First-principles data

| formula | space group | theory | result |
|---|---|---|---|
| trigonal Ag2CrO2 | P-3m1 | r2SCAN | equilibrium crystal shape (ECS) elongation 1; Wulff shape flatness 1.13; mean surface energy of the equilibrium morphology 1.00 J/m²; formation energy of a 5 nm nanoparticle -1.216 eV/atom; area fraction of {0001} facets in the Wulff shape 30 % |
| SmSc(BO3)2 | R-3 | r2SCAN | equilibrium crystal shape (ECS) elongation 1; Wulff shape flatness 1.09; dominant facet family's share of the equilibrium crystal shape (ECS) area 54 %; mean surface energy of the equilibrium morphology 0.89 J/m²; formation energy of a 5 nm nanoparticle -3.203 eV/atom; sphericity of the Wulff shape 0.90 |
| hexagonal Eu2Ir2I | P-6m2 | r2SCAN | equilibrium crystal shape (ECS) elongation 1; Wulff shape flatness 2.66; dominant facet family's share of the equilibrium crystal shape (ECS) area 47 %; mean surface energy of the equilibrium morphology 0.66 J/m²; formation energy of a 5 nm nanoparticle -0.827 eV/atom; sphericity of the Wulff shape 0.81 |
| tetragonal YIn(PO4)2 | I-4m2 | r2SCAN | equilibrium crystal shape (ECS) elongation 1.9; Wulff shape flatness 1; dominant facet family's share of the equilibrium crystal shape (ECS) area 68 %; mean surface energy of the equilibrium morphology 0.84 J/m²; formation energy of a 5 nm nanoparticle -2.661 eV/atom; sphericity of the Wulff shape 0.83 |
| KTa(BO3)2 | R-3 | r2SCAN | equilibrium crystal shape (ECS) elongation 1 |
| rock-salt europous oxide | - | r2SCAN | equilibrium crystal shape (ECS) elongation 1; Wulff shape flatness 1; mean surface energy of the equilibrium morphology 0.68 J/m²; formation energy of a 5 nm nanoparticle -2.930 eV/atom |
| trigonal EuGaSiH | P3m1 | r2SCAN | equilibrium crystal shape (ECS) elongation 1; Wulff shape flatness 1.18; mean surface energy of the equilibrium morphology 0.95 J/m²; formation energy of a 5 nm nanoparticle -0.419 eV/atom; sphericity of the Wulff shape 0.95; area fraction of {0001} facets in the Wulff shape 17 % |
| rhombohedral Sc4C2PI | R-3m | r2SCAN+rVV10 | equilibrium crystal shape (ECS) elongation 1 |
| Pr4Zn2P2O5 | R-3m | r2SCAN | equilibrium crystal shape (ECS) elongation 1 |
| tetragonal EuCuTeF | P4/nmm | r2SCAN | equilibrium crystal shape (ECS) elongation 1; Wulff shape flatness 1.24; dominant facet family's share of the equilibrium crystal shape (ECS) area 90 %; mean surface energy of the equilibrium morphology 0.38 J/m²; formation energy of a 5 nm nanoparticle -1.990 eV/atom; sphericity of the Wulff shape 0.87 |
| rhombohedral mercury titanate | R-3c | r2SCAN | equilibrium crystal shape (ECS) elongation 1; Wulff shape flatness 1.31; dominant facet family's share of the equilibrium crystal shape (ECS) area 34 %; mean surface energy of the equilibrium morphology 0.76 J/m²; formation energy of a 5 nm nanoparticle -2.015 eV/atom; sphericity of the Wulff shape 0.95 |
| hexagonal RaSrO2 | P63/mmc | r2SCAN | equilibrium crystal shape (ECS) elongation 1.12; Wulff shape flatness 1; dominant facet family's share of the equilibrium crystal shape (ECS) area 51 %; mean surface energy of the equilibrium morphology 0.77 J/m²; formation energy of a 5 nm nanoparticle -2.602 eV/atom; sphericity of the Wulff shape 0.96 |
| tetragonal YUO4 | P4/mmm | r2SCAN | equilibrium crystal shape (ECS) elongation 1.13; Wulff shape flatness 1; dominant facet family's share of the equilibrium crystal shape (ECS) area 75 %; mean surface energy of the equilibrium morphology 0.81 J/m²; formation energy of a 5 nm nanoparticle -3.681 eV/atom; sphericity of the Wulff shape 0.87 |
| Tb2HfN2S2 | P21/c | r2SCAN | equilibrium crystal shape (ECS) elongation 1.03; Wulff shape flatness 1.09; dominant facet family's share of the equilibrium crystal shape (ECS) area 48 %; mean surface energy of the equilibrium morphology 0.93 J/m²; formation energy of a 5 nm nanoparticle -1.985 eV/atom; sphericity of the Wulff shape 0.87 |